Q: What does CCSD(T)//PBE0-D3(BJ) give for the gas-phase reaction BCl2(StBu) → BCl2(SH) + Me2C=CH2 (remark: not checked against measurements)?
A: The ΔH‡ (298 K), one step is 226.2 kJ mol⁻¹.

Q: What does r²SCAN-D4//PBE0-D3(BJ) give for the gas-phase reaction Cu(hfac)2 → Cu(hfac)(CF3) + CF3C(O)CHCO (hfac: hexafluoroacetylacetonate) (remark: the same calculation in ωB97M-V missed its lab check on main-group barriers; the saddle lies below the separated products; a bond opens before this saddle, over an unknown barrier)?
A: The enthalpy of activation at 298 K for a single step is 214.7 kJ mol⁻¹.